interstitial molecular O$_{2}$ in amorphous indium gallium oxide (In:Ga = 3:1), at a site beside a void where it rests at charge 0 as a triplet O2 molecule, with O bonded to no metal, and O bonded to In at 2.49 Å, Fermi level at the conduction band minimum, against O2 gas / HISS (remark: a learned potential made the glass; not checked against measurements, and a related check on crystals missed; without dispersion; one site in one model) / charged-state formation energy (q = 0) 1.12 eV / charged-state formation energy (q = -1) 0.34 eV / charged-state formation energy (q = -2) 0.00 eV
Rh(hfac) adsorbed on Rh(211), hfac: hexafluoroacetylacetonate / r2SCAN+rVV10//rev-vdW-DF2 (remark: the same calculation in rev-vdW-DF2 missed its lab check; the slab's lower magnetic state isn't used) / formation energy E$_{f}$ with respect to solid rhodium and gaseous H$_{2}$O, CH$_{4}$, HF and H$_{2}$ 8.67 eV
NH2NH adsorbed on Ru(0001) precovered with 1.3 PhEt per nm², 1.59 nm² cell, PhEt: ethylbenzene / RPBE//rev-vdW-DF2 (remark: the same calculation in rev-vdW-DF2 missed its lab check on clean surfaces) / formation energy w.r.t. NH$_{3}$(g) + H$_{2}$(g) 1.43 eV
SiHOC(CH$_{3}$)(CHC(CH$_{3}$)(O)) on Ir(211) / r2SCAN+rVV10//rev-vdW-DF2 (remark: the same calculation in rev-vdW-DF2 missed its lab check) / formation energy referenced to gas-phase CH$_{4}$, H$_{2}$O, SiH$_{4}$ and H$_{2}$ 0.98 eV